Computed values

When cerium-doped HfO2 in the polar Pca2_1 phase, Ce on 6.25% of cation sites (coherently strained (111) film, -3% biaxial, disorder represented by one Hf30Ce2O64 quasirandom cell, single ferroelectric domain, 1-axis long, 3-axis parallel to the fluorite-referenced polarization) is calculated with DFT (LDA) (remark: not checked against measurements), the elastic constant C11 is 467 GPa, the elastic constant C22 is 431 GPa, the elastic constant C33 is 396 GPa, the elastic constant C23 is 157 GPa, the elastic constant C13 is 168 GPa and the elastic constant C12 is 209 GPa.
We ran optB88-vdW//rev-vdW-DF2 on the reaction Ir(acac)3* → Ir(CH3C(O)CC(CH3)O)(acac)2* + H* on Ir(111) precovered with 11.2 Al per nm² (1.61 nm² cell, acac: acetylacetonate) (remark: the same calculation in rev-vdW-DF2 missed its lab check on clean surfaces' barriers; the surface itself rearranges; the layer rearranges into a higher form than its reference, and a lower one may exist; the search may have missed a lower arrangement of the layer) and found that its energy of the transition state relative to the gas-phase reactant is -2.52 eV and its energy of the transition state less that on the clean surface, both relative to the gas is -0.87 eV.
We ran DFT-HSE06 on a zinc substitutional on silicon in sinoite (Si2N2O) (charge 0, spin 1, about C1 symmetry, nucleus: Si with 1 O at 1.62 Å and 3 N at 1.71 to 1.74 Å, 1.74 Å from the atom with the most spin, mean of 2 alike) (remark: the isotropic part lacks core polarization) and found that its principal ²⁹Si hyperfine value (smallest in size) is 13.1 MHz, its principal ²⁹Si hyperfine value (middle in size) is 13.3 MHz and its principal ²⁹Si hyperfine value (largest in size) is 13.6 MHz.
We ran DFT-PBEsol on tetragonal (P42/nmc) ZrO2 with Ba on 3.12% of the cation sites and compensating vacancies on 1.56% of the O sites (clamped to the polar phase's (111) plane at -1% biaxial strain, in its own lowest orientation, one quasi-random Zr31BaO63 cell) (remark: not checked against measurements) and found that its mean optical permittivity is 5.52.
When randomly placed Si atoms on W sites in WSi2 (I4/mmm) (3.2 per 100 lattice sites, or 10% of the W sites) is calculated with DFT-PBEsol, the typical distance from W to the nearest W is 3.19 Å, the typical distance from W to the nearest Si is 2.59 Å and the typical distance from Si to the nearest Si is 2.58 Å.
We ran DFT (LDA) on wurtzite ZnO with Mg on 25% of the cation sites (stress-free, one quasi-random Zn36Mg12O48 cell) (remark: not checked against measurements) and found that its static permittivity perpendicular to c (at fixed strain) is 7.92 and its static permittivity along c (at fixed strain) is 8.81.
We ran transition-state theory on RPBE//r2SCAN+rVV10 on the etch step (*O)2SiF(OH) + HF(g) + NH3(g) → (*O)SiF2(OH) + *OH + NH3(g) (HF breaking the Si-O back bond, with NH3 as the proton's relay) on OH-covered amorphous SiO2 (4.1 nm⁻²) (site with one Si atom initially bonded to one F (1.59 Å) and three O (1.59, 1.61, 1.63 Å), 1.45 nm² surface cell) (remark: r2SCAN+rVV10 missed its lab check on barriers; one patch of a glass that a learned potential made; one site of one small amorphous model; the products lie above the transition state; the reference surface relaxed to a lower form; the surface is metastable, as it has a lower form) and found that its log10 of the rate constant of crossing the barrier in s⁻¹ (from the adsorbed state, 25 °C) is 1.4, its log10 of the rate constant of crossing the barrier in s⁻¹ (from the adsorbed state, 250 °C) is 6.1 and its log10 of the rate constant of crossing the barrier in s⁻¹ (from the adsorbed state, 600 °C) is 8.6.
We ran ωB97M(2)//PBE0-D3(BJ) on the gas-phase reaction GaH2(tBu) → GaH2 + tBu (remark: not checked against measurements) and found that its bond dissociation enthalpy at 298 K is 274.2 kJ/mol.
When a hafnium monovacancy in AlHf (Cmcm) is calculated with DFT-r2SCAN (remark: this method missed its lab check on diffusion in compounds; uses lower magnetic states in which it wasn't relaxed), the effective formation energy (stoichiometric crystal at 300 °C) is 3.03 eV.
When an In atom (with a share of the trapped electrons; neighbours O at 2.11, 2.17, 2.28 and 2.58 Å; nearest metal In at 2.79 Å; 2.97 Å from the defect) at an O vacancy holding one H (charge -1; as H on metal; the missing O was bonded to 3 In and 1 Ga; nearest metals Ga at 1.6 Å, In at 2.3 Å, In at 2.6 Å, In at 3.0 Å and In at 3.6 Å) in amorphous ternary oxide containing indium and gallium in a mole ratio of 3 to 1 is calculated with LAK ΔSCF on r2SCAN geometries (remark: not checked against measurements; a learned potential made the glass; it may ionize in a larger cell; metals trap two of the electrons, and in HSE06 such forms are almost never as stable as charge +1; without the cell's charged background, about 0.2 eV higher per unit of positive charge), the core-level In 3d binding-energy shift (relative to its element's mean in the defect-free film) is -0.57 eV.
We ran HSE06 ΔSCF on r2SCAN geometries on a Ga atom (neighbours O at 1.85, 1.88 and 1.92 Å; H at 1.56 Å; nearest metal Zn at 2.88 Å; 1.56 Å from the defect) at interstitial H (charge -1; as H on metal; nearest metals Ga at 1.6 Å, Zn at 2.1 Å, In at 2.7 Å, Zn at 3.2 Å and Ga at 3.3 Å) in amorphous In-Ga-Zn-O (In:Ga:Zn = 1:3:6) (remark: not checked against measurements; a learned potential made the glass; usually not the lowest form at this charge; includes a lasting rearrangement of the glass; without the cell's charged background, about 0.2 eV higher per unit of positive charge) and found that its core-level Ga 2p binding-energy shift (relative to its element's mean in the defect-free film) is 0.07 eV.
We ran r2SCAN+rVV10 on one He atom in amorphous AlN network (transition state at the bottleneck of one cell, ring of 4 Al and 4 N atoms, centered 1.69 Å from the nearest atom of the unperturbed glass, shortest He–Al distance 1.80 Å) (remark: a learned potential made the glass; bonds of the glass change; counted from a lower form of the glass) and found that its Bader charge of He is -0.10 e, its largest displacement of an atom of the glass is 0.72 Å and its strain energy of the glass is 0.39 eV.